B2 ScCu [Pm-3m] by PET-OMat-S (machine-learned potential) => Voigt–Reuss–Hill shear modulus 36.69 GPa, Young's modulus (Voigt–Reuss–Hill average) 96.34 GPa, second-order elastic constant C<sub>11</sub> 117.9 GPa, second-order elastic constant C<sub>12</sub> 69.85 GPa, second-order elastic constant C<sub>44</sub> 48.74 GPa, polycrystalline Poisson's ratio ν (Hill average) 0.313